DFT results

- CH2CC(ads) on Cu(111): rev-vdW-DF2 shortest interfacial C–Cu bond, adsorbate C to surface Cu 1.92 Å, maximum C-C bond length within the adsorbate 1.41 Å, length of the C–H bond in the adsorbed state 1.09 Å